Crystal & Space group & Case & Functional & Remark & Result \\
\hline
H-phase MoTe$_{2}$ monolayer supported on a polar CuInP$_{2}$S$_{6}$ monolayer & - & √3×√3 on 1×1 cells, rotated by 30°, the polar layer strained to fit, the polar layer's dipole towards H-MoTe2, which lies on its side with the Cu & optB86b-vdW & not checked against measurements; sensitive to the choice of valence shells & interlayer E$_{bind}$ 23.97 meV/Å²; interlayer spacing d (between the facing atomic planes) 3.290 Å \\
α-cristobalite SiO$_{2}$(101) surface with 4.9 single silanol groups/nm² & - & reaction O-Ta(NMe2)4* → O-TaH(NMe2)3* + MeN=CH2 (β-hydride elimination; following O-H* + Ta(NMe2)5 → O-Ta(NMe2)4* + HNMe2; the grafted Ta is bonded to one O of the surface), periodic cell with a 1.63 nm² cross section & rev-vdW-DF2//r2SCAN+rVV10 & not checked against measurements & reaction energy to the separated products 2.08 eV; E$_{rxn}$ to the separated products, at the best site found 1.86 eV; reaction energy with the products still adsorbed 1.71 eV; energy change on desorption of the product molecule (adsorbed → gas) 0.37 eV \\
amorphous In-Ga oxide (In:Ga = 1:2) & - & O atom (of a hydroxyl; neighbours Ga at 1.96 Å (which has 5 O), In at 2.23 Å (6 O); H at 0.971 Å; 0.97 Å from the defect) at interstitial H (charge +1; as a hydroxyl; nearest metals Ga at 2.5 Å, Ga at 2.7 Å, Ga at 2.7 Å, In at 2.7 Å and Ga at 3.3 Å) & LAK ΔSCF on r2SCAN geometries & a learned potential made the glass; without the cell's charged background, about 0.2 eV higher per unit of positive charge & XPS chemical shift ΔE$_{b}$ of the O 1s level relative to its mean in the defect-free film 1.41 eV \\
reaction Si2Cl6* → 2 SiCl3* on Si-terminated PtSi(011) (axes b < a < c) precovered with 5.7 Cl per nm² & - & simulation cell of 1.58 nm² in the surface plane & optB88-vdW//rev-vdW-DF2 & the same calculation in rev-vdW-DF2 missed its lab check on clean surfaces' barriers; the layer rearranges into a higher form than its reference, and a lower one may exist; a lower path, on which other bonds change too, may exist & E$_{TS}$ − E(gas-phase reactant) 3.27 eV \\
monoclinic HfO2 & P21/c & interstitial Rh, charge 0, spin 1/2, about C1 symmetry, nucleus: Hf with 7 O at 2.04 to 2.35 Å, 2.9 Å from the atom with the most spin & DD-PBE0 on HSE06 geometries & this charge is never the stable one & spin density integrated over the atom's Voronoi cell -0.007 electrons \\
gaseous tungsten hexachloride (WCl6) & - & Cl atom (bonded to W; one of 6 alike), molecule in isolation & all-electron r2SCAN ΔSCF on r2SCAN+rVV10 geometries & its lab check passed, but lacked some of these elements & chemical shift ΔE$_{b}$ of the chlorine 2p3/2 binding energy relative to chlorine bonded to hydrogen in HCl vapour -1.66 eV \\
amorphous Al2O3 with 7.2 F per nm² & - & etch step *AlF2 + *O + HF(g) + H2O(g) → *AlF2-F + *O-H + H2O(g), where F is shared with Al (HF splitting its H-F bond over AlF2 and O, with H2O as the proton's relay), at a site with one Al that starts bonded to F at 1.65, F at 1.72, O at 1.79 and O at 1.82 Å, 1.11 nm² cell & HSE06-D3(BJ)//r2SCAN+rVV10 & not checked against measurements; a better way to the gas may need less; one patch of a glass that a learned potential made; one site of one small amorphous model; other bonds change too; the surface is metastable, as it has a lower form & energy required to desorb the volatile reaction product 0.93 eV \\
monoclinic HfO$_{2}$, space group P21/c, with Sc on 12.5% and W on 6.25% of cation sites & - & relaxed lattice parameters and positions (zero stress), one Hf$_{26}$Sc$_{4}$W$_{2}$O$_{64}$ SQS, no configurational averaging & r2SCAN+rVV10 & not checked against measurements & bulk modulus K (VRH) 180 GPa; Hill shear modulus, G$_{H}$ 99 GPa \\
added Ti atom in a-HfSiO$_{4}$ & - & charge state +4, E$_{F}$ at midgap, averaged over the lowest-energy site of each cell & HSE06 on r2SCAN geometries & not checked against measurements; a learned potential made the glass & solution energy relative to a free Ti atom -6.22 eV \\
ZrSiO4 & I41/amd & N on O's site next to a vacancy of O, charge +2, spin 1/2, about Cs symmetry, nucleus: Si with 3 O at 1.63 Å and 1 N at 1.77 Å, 1.77 Å from the atom with the most spin & PBEsol on HSE06 geometries & - & spin density integrated over the atom's Voronoi cell 0.013 electrons \\
amorphous In-Ga-Zn oxide (In:Ga:Zn = 10:1:1) & - & mean spectrum of 8 random O atoms, defect-free, quenched sample 7, 1 eV broadening, energy scale calibrated to ZnO's measured peak & r2SCAN with a full core hole & such values missed their lab check; a learned potential made the glass & oxygen K-edge XAS onset (0.25 Mb cross-section threshold) 531.45 eV; absorption-weighted mean photon energy ⟨E⟩ at the O K edge from 528 to 548 eV 538.39 eV; E$_{peak}$ (O K-edge XAS, peak 1 of 2) 533.3 eV; photon energy of O K-edge absorption peak 2 of 2 538.4 eV \\
Al$_{6}$Re & Cmcm & N interstitial paired with an Al vacancy ($\mathrm{N_{i}}$–$\mathrm{V_{Al}}$), vacancy on the 8e Al site, in a hole beside the vacant site & LAK + defect scattering theory & not checked against measurements; only the initial slope, as a whole at.% may add far less; another form may be the real one & isotropic average of the dilute-limit defect resistivity per at.% 95.6 μΩ cm per at.% \\
SiO2 on Si(001) & - & Si dangling bond (backed by three Si, a model of the Pb1 centre) near the interface, 0.6 Å into the Si from interface 2, total charge 0, reaction: Si-H + H2S → Si-SH + H2 & RPBE & one path at one site in one model; the reactants have a lower arrangement; not checked against measurements & E(initial) w.r.t. isolated passivated site (q = 0) + gas-phase H$_{2}$S 1.96 eV \\
gaseous AsMe2(NEtMe) & - & name: (ethylmethylamino)dimethylarsine & G0W0@ωB97X-D3(BJ)//ωB97X-D3(BJ) & - & binding energy of the occupied level numbered 7 from the HOMO, degenerate sets counted once 13.8 eV; binding energy of the occupied level numbered 8 from the HOMO, degenerate sets counted once 14.1 eV; binding energy of the occupied level numbered 9 from the HOMO, degenerate sets counted once 14.3 eV; binding energy of the occupied level numbered 10 from the HOMO, degenerate sets counted once 14.5 eV; binding energy of the occupied level numbered 11 from the HOMO, degenerate sets counted once 15.0 eV; binding energy of the occupied level numbered 12 from the HOMO, degenerate sets counted once 15.7 eV \\
amorphous GeS2 & - & one Ne atom & transition-state theory on rev-vdW-DF2 on r2SCAN+rVV10 geometries & not checked against measurements; a learned potential made the glass; uncertain by an order of magnitude or more; a real film may be far more permeable; in some cells the top is approximate, as no saddle converged, or the barrier is only a lower bound for its path & log10 permeability in mol/(m s Pa) at 25 °C (dilute-gas limit, median of 5 cells) -18.4; log10 permeability in mol/(m s Pa) at 200 °C (dilute-gas limit, median of 5 cells) -16.5; log10 permeability in mol/(m s Pa) at 400 °C (dilute-gas limit, median of 5 cells) -15.5 \\
reaction Co(iPr-amd)2* → Co(CH3CH(CH3)NC(CH2)NCH(CH3)CH3)(iPr-amd)* + H* on Si-terminated CoSi2(111) precovered with 4.0 I per nm² & - & 1.49 nm² cell, iPr-amd: N,N'-diisopropylacetamidinate & rev-vdW-DF2 & this method missed its lab check on clean surfaces' barriers & transition-state energy relative to the adsorbed reactant 1.67 eV \\